At the hybrid DFT (HSE06) level, a (001)-oriented film of GaBr$_{2}$ (approx. thickness 10 Å, Cl instead of the outermost Br) shows an IP of 7.5 eV.